DFT results

crystal & space group & case & method & remark & result \\
\hline
gaseous CrO2I & - & name: iododioxochromium & ωB97M-V//ωB97X-D3(BJ) & not checked against measurements; a ground state's spin is unsure; spin-contaminated & adiabatic ionisation potential (AIP) 9.87 eV \\
wurtzite GaN & P63mc & Al on Ga's site & DD-RSH-CAM & - & d_min(Al–N), q = 0 1.89 angstrom; Al off-site displacement, q = 0 0.01 angstrom \\